Simulation summary

compound; space group; case; theory; result
Sc2 Se3; C2/m; -; r²SCAN+D3(BJ); min. optical phonon freq. at Γ (imag. as negative) 64.37 cm-1
S2 Ta1; R-3m; -; rev-vdW-DF2; min. optical phonon freq. at Γ (imag. as negative) 220.6 cm-1
Cd1 Se2 Te3 Zn4; R3m; constrained to the CdZn4S2Te3 lattice; PBEsol; min. optical phonon freq. at Γ (imag. as negative) 24.02 cm-1
S1 Se2 Sn1 Te1 Zn3; Cm; -; r2SCAN; min. optical phonon freq. at Γ (imag. as negative) 62.29 cm-1
C3 Mg2; C2/m; +3% (100) biaxial strain; PBEsol; min. optical phonon freq. at Γ (imag. as negative) 203.1 cm-1
Ag2 S2 Sr1; I41/amd; -2% uniaxial strain parallel to [110]; HSE06; min. optical phonon freq. at Γ (imag. as negative) 18.83 cm-1
Pb7 Sn3; C2/m; -; PET-OMAD-S (machine-learned potential); min. optical phonon freq. at Γ (imag. as negative) 23.79 cm-1
AuBiS2; R-3m; +0.75% biaxial strain in the (0001) plane; PBEsol; "min. optical phonon freq. at Γ (imag. as negative) 42.71 cm-1; orientationally averaged electronic relative permittivity ε_r,∞ 9.872; n_avg (long-wavelength limit, mean over directions) 3.142"
Ag4 Cs1 K1 Rb2 Te4; C2/m; -; PET-OMat-S (machine-learned potential); min. optical phonon freq. at Γ (imag. as negative) 28.46 cm-1
Ga1 In1 S4 Zn1; I-4; -; HSE06; min. optical phonon freq. at Γ (imag. as negative) 92.78 cm-1
Ga2 In2 S1 Se3; Pm; -; r²SCAN+D4; min. optical phonon freq. at Γ (imag. as negative) 48.77 cm-1
Cu2 Mg1 Ta1; Pmmm; -; PBEsol; "min. optical phonon freq. at Γ (imag. as negative) 138.4 cm-1; total EPC strength λ 0.539; electron mean free path λ (300 K) 6.640 nm"